Computed values

[HSE06] SrCu2O2 (I41/amd): cell volume per atom = 14.9 Å^3/atom
[TM] inverse Heusler Ti2FeGa: cell volume per atom = 13.7 Å^3/atom